Computed values

- Ca₂CdS₂Se₂Zn (C2): r2SCAN+D3(BJ)-ATM heat of formation -1.43 eV atom⁻¹
- Hf₂NSi (P6₃/mmc): RPA@r2SCAN heat of formation -1.09 eV atom⁻¹
- CuPt₃Ti₄ (Pmmm): HSE06 heat of formation -0.74 eV atom⁻¹
- Cd₄Mg₂SSe₄Te (C2/m): HSE06 heat of formation -0.81 eV atom⁻¹
- As₄BeGe₂Zn (I-4): WC heat of formation -0.14 eV atom⁻¹
- LaRu₂Zn₃ (P6/mmm): HSE06 (remark: doubtful: it includes the strain energy of another functional's geometry) heat of formation -0.17 eV atom⁻¹
- HgSe₂Zn (Pna2₁): MACE-MPA-0 (machine-learned potential) heat of formation -0.46 eV atom⁻¹
- CdLi₄N₂ (R-3m): LDA heat of formation -0.47 eV atom⁻¹
- BrH₄IK₆ (C2/m): HSE06 heat of formation -0.71 eV atom⁻¹
- AgMgY₂ (P4/mmm): optB88-vdW heat of formation -0.23 eV atom⁻¹
- HgMg₃S₃Se (R3m): PBEsol+D3(BJ) heat of formation -1.10 eV atom⁻¹
- KNb₃O₁₀Sr₂ (P4/mmm): PBEsol heat of formation -2.86 eV atom⁻¹